Simulation summary

## orthorhombic Sc$_{3}$Rh (Immm)
r2SCAN results
σ$_{abs}$/V for a small spherical nanoparticle in water at λ = 400–700 nm: 20 μm²/μm³
σ$_{abs}$/V for a small spherical nanoparticle in water at λ = 700–1350 nm: 6.3 μm²/μm³